Computed values

Cs3CoFeO5 (space group C2221)
functional: r2SCAN+U
calculated band gap Eg: 1.86 eV